Simulation summary

MgCp2 adsorbed on Si0.5Ge0.5(100)-(2×1), with one H on each dimer atom, coverage 0.82 per nm², intact
functional: r2SCAN+rVV10
remark: one random arrangement of the alloy
closest-contact distance between adsorbate Mg and surface H atoms not bonded to each other: 3.24 Å